Calculated properties

When trigonal Pt$_3$P$_2$S$_8$ (space group P$\bar{3}$m1) is calculated with r²SCAN+D4, the ε$_s$ is 6.6.